At the HSE06 level, the Oᵢ–C_Si pair in α-quartz silicon(IV) oxide [P3₂21, No. 154] (lowest-energy configuration for each charge state) (remark: the supercell may bias an open shell's anisotropy; it may have changed its form; not checked against measurements) shows a strain-induced shift in formation energy under +2% in-plane biaxial strain on (001), q = +1, EF = E_VBM of 86 meV.